DFT results

Crystal & Symmetry & System & Theory & Density of states within about 0.4 eV of the Fermi level [states/eV per atom] \\
\hline
Nb$_2$AlC MAX phase & P6$_3$/mmc, #194 & Se$_{C}$, substituted fraction x = 1/8 & r²SCAN & 0.393 \\
NbW$_2$Mo & F$\bar{4}$3m, #216 & - & TM & 0.476 \\
HfTi$_3$Mo$_4$C$_8$ & P$\bar{1}$, #2 & - & HSE06 & 0.234 \\
Pt$_2$CuIn$_4$ & R$\bar{3}$m, #166 & Pd$_{Pt}$, substituted fraction x = 1/8 & MS-PBEl & 0.436 \\